{"compound": "clean monoclinic HfO2(001) surface", "system": "etch step *HfF2 + HF(g) → *HfF2-F + H (on 1 O), where F is shared with Hf (HF splitting its H-F bond; once the site has reacted with 2 HF), 1.06 nm² cell", "method": "r2SCAN+rVV10", "remark": "not checked against measurements; other bonds change too; the surface is metastable, as it has a lower form", "energy of the same dissociation (from the separated reactants to its lowest product found, which may be bonded otherwise than in the equation) [eV]": -1.70}
{"compound": "bare C-type (bixbyite) In2O3(111)", "system": "etch step *InF2 + HF(g) → *InF2-F + H (on 1 O), where F is shared with In and In (HF splitting its H-F bond; once the site has reacted with 2 HF), 1.78 nm² cell", "method": "HSE06-D3(BJ)//r2SCAN+rVV10", "remark": "not checked against measurements; an adsorbed atom ends beneath the surface; other bonds change too", "energy of the same dissociation (from the separated reactants to its lowest product found, which may be bonded otherwise than in the equation) [eV]": -0.66}